Computed values

MgO:Be (rock salt, 2 Be_Mg in 16 f.u.), one quasi-random cell, (001) film at 0% biaxial strain, space group Cm, pseudocubic axes a ≤ b
functional: PBEsol on r2SCAN+rVV10 geometries
remark: not checked against measurements
mean O Born charge Z* parallel to a: -1.96 e
site-averaged b-axis Born effective charge of oxygen: -1.97 e
average c-axis Born charge of oxygen: -1.96 e

anatase TiO2 with 2 Y for Ti and 1 O vacancy in 12 formula units, lowest arrangement found, stress-free, space group P1, the ideal anatase cell's axes a ≤ b
functional: PBEsol on r2SCAN+rVV10 geometries
remark: not checked against measurements
mean O Born charge Z* parallel to a: -3.00 e
site-averaged b-axis Born effective charge of oxygen: -2.65 e
average c-axis Born charge of oxygen: -2.67 e

Sr-deficient perovskite SrTiO3 with 1 Sr-site vacancy and 1 Sr-site Ti per 4 f.u., lowest-energy config. found, stress = 0, SG P1, pseudocubic a ≤ b ≤ c
functional: PBEsol on r2SCAN+rVV10 geometries
remark: not checked against measurements
mean O Born charge Z* parallel to a: -2.79 e
site-averaged b-axis Born effective charge of oxygen: -2.73 e
average c-axis Born charge of oxygen: -2.44 e

rutile TiO2 with 2 Ga for Ti and 2 Cl for O in 8 formula units, lowest arrangement found, stress-free, space group Cm, the ideal rutile cell's axes a ≤ b
functional: PBEsol on r2SCAN+rVV10 geometries
remark: not checked against measurements
mean O Born charge Z* parallel to a: -2.47 e
site-averaged b-axis Born effective charge of oxygen: -2.47 e
average c-axis Born charge of oxygen: -3.15 e
mean Cl Born charge Z* parallel to a: -1.34 e
site-averaged b-axis Born effective charge of chlorine: -1.34 e
average c-axis Born charge of chlorine: -1.27 e